First-principles data

According to DFT-HSE06, CoGeSi [P2₁/m] has a density of states within about 0.2 eV of the Fermi level of 0.213 states/eV per atom.
According to DFT-r2SCAN, the Ta-Rh-Ni-Cu compound TaRhNiCu [I4̄m2] has a density of states within about 0.2 eV of the Fermi level of 0.437 states/eV per atom, a mean Fermi velocity of 4.868 10⁵ m/s, a Drude plasma energy (mean over directions) of 4.797 eV, a Drude plasma energy (in the basal plane) of 4.122 eV, a Drude plasma energy (along c) of 5.920 eV and a resistivity times mean free path, ρλ (mean over directions) of 11.42 10⁻¹⁶ Ω m².
At the DFT (LDA) level, Ta2NbTi3C3 [P3m1] (on the lattice of Ta2NbMo3C3) shows a density of states within about 0.2 eV of the Fermi level of 0.956 states/eV per atom.
According to PBEsol+SOC, AlGa2 [Fd-3m] has a density of states within about 0.2 eV of the Fermi level of 0.393 states/eV per atom.
At the optB86b-vdW level, the Pd-Cu-Ni-Sn compound PdCuNiSn₂ [P3m1] shows a density of states within about 0.2 eV of the Fermi level of 0.354 states/eV per atom.
According to BLYP, the cobalt niobium silicide Co₂NbSi₂ [I4/mmm] (under biaxial strain of +1.6% in the (100) plane) has a density of states within about 0.2 eV of the Fermi level of 0.511 states/eV per atom.
According to PBEsol+D3(BJ), AgHgSbO₄ [I4̄] has a density of states within about 0.2 eV of the Fermi level of 0.158 states/eV per atom.
At the DFT-PBEsol level, InGa₄As₂Sb₃ [R3m] shows a density of states within about 0.2 eV of the Fermi level of 0.031 states/eV per atom, a shear modulus (Hill average) of 30.87 GPa, a Young's modulus (Hill average) of 78.01 GPa, an elastic constant C11 of 100.4 GPa, an elastic constant C12 of 35.22 GPa and an elastic constant C13 of 28.26 GPa.
At the DFT-PBEsol level, Sc3Zn2Ga [P-3m1] (-0.8% biaxial strain in the (0001) plane) shows a density of states within about 0.2 eV of the Fermi level of 0.791 states/eV per atom, an energy relative to the unstrained cell of 1.594 meV/atom and a mean in-plane stress, positive in tension of -1.766 GPa.
At the DFT-PBEsol level, Sr2Ni2Ru2Si3Ge [C2] (-0.75% biaxial strain in the (001) plane) shows a density of states within about 0.2 eV of the Fermi level of 0.396 states/eV per atom, an energy relative to the unstrained cell of 1.276 meV/atom and a mean in-plane stress, positive in tension of -1.615 GPa.
According to LDA+SOC, the Au-Sn compound AuSn₂ [R3̄m] (shear strain of +0.75% between the [112̄0] and [0001] directions) has a density of states within about 0.2 eV of the Fermi level of 0.505 states/eV per atom and a mean Fermi velocity of 8.980 10⁵ m/s.
According to HSE12s, RuO2 [P42/mnm] has a density of states within about 0.2 eV of the Fermi level of 0.128 states/eV per atom.
At the WC level, Sc2CdSi2 [P4/mbm] shows a density of states within about 0.2 eV of the Fermi level of 0.347 states/eV per atom.
At the HSE03+SOC level, the Hf-V-Al compound HfV₂Al₄ [I4/mmm] shows a density of states within about 0.2 eV of the Fermi level of 0.327 states/eV per atom.
At the GAM level, Ca3Cd2Sb4 [C2/m] shows a density of states within about 0.2 eV of the Fermi level of 0.268 states/eV per atom.
At the DFT (LDA) level, ordered Sn₀.₂₅Ge₀.₃₇₅Si₀.₃₇₅ [Cmm2] shows a density of states within about 0.2 eV of the Fermi level of 0.033 states/eV per atom.
At the HISS level, HfTiPdCu [P4mm] shows a density of states within about 0.2 eV of the Fermi level of 0.466 states/eV per atom and a mean Fermi velocity of 4.312 10⁵ m/s.
At the DFT-HSE06 level, the Ti-Pt-Hg compound TiPtHg [P4/nmm] (lattice parameters set to TiPtAu values) shows a density of states within about 0.2 eV of the Fermi level of 0.483 states/eV per atom.
According to r2SCAN+SOC, the Y-Zr-Ir-Al compound YZrIr₂Al [I4̄m2] (+2.4% axial strain along [001] at fixed cross-section) has a density of states within about 0.2 eV of the Fermi level of 0.628 states/eV per atom, an energy relative to the unstrained cell of 8.188 meV/atom and a uniaxial stress, positive in tension of 5.383 GPa.
At the DFT-PBEsol level, the barium antimonide Ba₂Sb [I4/mmm] (remark: doubtful) shows a density of states within about 0.2 eV of the Fermi level of 0.691 states/eV per atom.
According to TM, NiAsTe [Pmn2₁] has a density of states within about 0.2 eV of the Fermi level of 0.514 states/eV per atom.
According to DFT (LDA), the Mn-Pt compound MnPt₂ [Immm] (lattice parameters set to VPt₂ values) has a density of states within about 0.2 eV of the Fermi level of 1.355 states/eV per atom, a mean Fermi velocity of 3.217 10⁵ m/s, a spin polarisation near the Fermi level of 46.89 % and a largest spin moment on one atom of 3.025 μB.
According to DFT-PBEsol, cubic perovskite BaMoO₃ [Pm3̄m] (uniaxially strained by +0.5% along [001]) has a density of states within about 0.2 eV of the Fermi level of 0.367 states/eV per atom, an energy relative to the unstrained cell of 0.147 meV/atom and a uniaxial stress, positive in tension of 0.928 GPa.
At the WC level, the Fe-Co compound Fe₂Co [P3̄m1] (under biaxial strain of +3% in the (0001) plane) shows a density of states within about 0.2 eV of the Fermi level of 0.454 states/eV per atom, a spin polarisation near the Fermi level of -23.79 % and a largest spin moment on one atom of 2.750 μB.
According to OFR2, ScIn2 [P6/mmm] has a density of states within about 0.2 eV of the Fermi level of 0.466 states/eV per atom and a mean Fermi velocity of 4.994 10⁵ m/s.
At the OFR2 level, Sc₃As₂Se [Immm] shows a density of states within about 0.2 eV of the Fermi level of 0.312 states/eV per atom.
According to DFT (LDA), the Sr-Mg compound SrMg₅ [F4̄3m] has a density of states within about 0.2 eV of the Fermi level of 0.550 states/eV per atom.
According to DFT-HSE06, FeGa [Pm-3m] has a density of states within about 0.2 eV of the Fermi level of 0.653 states/eV per atom, a spin polarisation near the Fermi level of -63.15 %, an elastic constant C11 of -348.5 GPa, an elastic constant C12 of 251.5 GPa, an elastic constant C44 of -372.9 GPa and a largest spin moment on one atom of 3.093 μB.
According to DFT-r2SCAN, TiNi2Al3 [P-3m1] has a density of states within about 0.2 eV of the Fermi level of 0.509 states/eV per atom, a Drude plasma energy (mean over directions) of 4.449 eV, a Drude plasma energy (in the basal plane) of 4.079 eV, a Drude plasma energy (along c) of 5.109 eV, a resistivity times mean free path, ρλ (mean over directions) of 11.81 10⁻¹⁶ Ω m² and a resistivity times mean free path, ρλ (in the basal plane) of 13.87 10⁻¹⁶ Ω m².
According to r2SCAN+D3(BJ), TaSnSSe₃ [P3m1] (shear strain of +4.5% between the [112̄0] and [11̄00] directions) has a density of states within about 0.2 eV of the Fermi level of 0.358 states/eV per atom, an energy relative to the unstrained cell of 7.405 meV/atom and a shear stress of 2.233 GPa.
At the DFT-PBEsol level, the titanium vanadium silicide Ti₂VSi₂ [P4/mbm] shows a density of states within about 0.2 eV of the Fermi level of 0.543 states/eV per atom.
At the DFT-r2SCAN level, the Ti-Cu-Al compound TiCuAl₄ [I4/mmm] shows a density of states within about 0.2 eV of the Fermi level of 0.843 states/eV per atom, a Drude plasma energy (mean over directions) of 4.462 eV, a Drude plasma energy (in the basal plane) of 3.998 eV, a Drude plasma energy (along c) of 5.269 eV, a resistivity times mean free path, ρλ (mean over directions) of 10.20 10⁻¹⁶ Ω m² and a resistivity times mean free path, ρλ (in the basal plane) of 13.23 10⁻¹⁶ Ω m².